DFT results

* film of In(101) on Sr-terminated cubic perovskite-structured SrVO3(001): r2SCAN+rVV10 work of separation 0.64 J/m², work of adhesion (at most twice the metal's surface energy) 0.64 J/m², contact angle 76 degrees, spacing 2.95 Å
* P6/mmm LaGa2(10-12) on P4/nmm SrHBr(001): r2SCAN+rVV10 (remark: this method failed a lab check: work of separation) work of separation 0.49 J/m²
* hexagonal Hf(10-11) on orthorhombic V6Si5(010): r2SCAN+rVV10 work of separation 4.48 J/m², shortest distance across 2.61 Å, contact potential -0.63 eV
* tetragonal CuAl2(110) on cubic Li2O(111): r2SCAN+rVV10 (remark: this method failed a lab check: work of separation) work of separation 0.90 J/m²
* P63/mcm Ti5Si3(10-10) on P-4m2 InGaAs2(100) [zincblende (110)]: r2SCAN+rVV10 (remark: this method failed a lab check: work of separation) work of separation 2.61 J/m²
* cubic CoAl(100) on tetragonal ZnAl2Te4(100): r2SCAN+rVV10 (remark: this method failed a lab check: work of separation) work of separation 2.71 J/m²
* orthorhombic SrN6(011) on orthorhombic LaLuO3(001): r2SCAN+rVV10 work of separation 1.25 J/m², shortest distance across 2.41 Å, interface dipole 1.01 eV
* Fd-3m LiZn(110) on Fm-3m LaMg3(110): r2SCAN+rVV10 work of separation 1.78 J/m², shortest distance across 2.69 Å, contact potential 0.22 eV